Calculated properties

When a neutral vacant aluminum site (VAl) (next to 4 As) in Al<sub>4</sub>PAs<sub>2</sub>Sb (P3m1, No. 156) (32-atom cell) is calculated with DFT (r2SCAN), the mean outward shift of the defect site's first shell of neighbours is -0.082 Å and the largest shift of a host atom is 0.137 Å.

We ran PET-MAD-S 1.6 (machine-learned potential) on the (010) InGaAlP<sub>3</sub> surface (Imm2, No. 44) (4.0 Å film) and found that its surface energy is 0.69 J/m2.

We ran MACE-MPA-0+D3(BJ) (machine-learned potential) on the (100) RuAl<sub>2</sub> surface (I4/mmm, No. 139) (6.3 Å film) and found that its surface energy is 2.68 J/m2.

When the (101) surface of SrCo2Ge2 (I4/mmm) (11.2 Å film) is calculated with DFT (PBEsol), the work function is 4.25 eV.

When IrPtO<sub>4</sub> (P-3m1, No. 164) is calculated with DFT (PBE), the density of states within about 0.4 eV of the Fermi level is 0.385 states/eV per atom.

When the (001) HfO<sub>2</sub> surface (Pbca, No. 61) (5.1 Å film) is calculated with DFT (PBE), the mean distance to the nearest neighbour is 2.025 Å, the distance between the film's outermost nuclei is 4.299 Å and the shortest distance between two atoms is 1.943 Å.

We ran WC on the (100) MgCd<sub>4</sub>S<sub>4</sub>Te surface (I-4m2, No. 119) (4.3 Å film) (remark: doubtful: it includes the strain energy of another functional's geometry) and found that its surface energy is 0.39 J/m2.

We ran SevenNet-l3i5 (machine-learned potential) on Ta<sub>2</sub>NbRu<sub>3</sub> (P4/mmm, No. 123) and found that its volume is 16.1 Å³/atom.

We ran PW91 on the (001) tetragonal BaO<sub>2</sub> surface (I4/mmm, No. 139) (13.8 Å film) and found that its electron affinity is 1.70 eV.

When B substituting for C in dolomite-type MgCdC2O6 (R-3) (1 in 8) is calculated with DFT (PBE), the net spin moment of the cell is 0.999 μB and the largest spin moment on one atom is 0.193 μB.

We ran WC on the (100) TiMo<sub>5</sub> surface (P2/m, No. 10) (11.0 Å film) and found that its work function is 3.40 eV.

We ran WC on the (110) surface of Heusler LiPd2Ge (Fm-3m) (6.4 Å film) and found that its density of states within about 0.2 eV of the Fermi level is 0.455 states/eV per atom.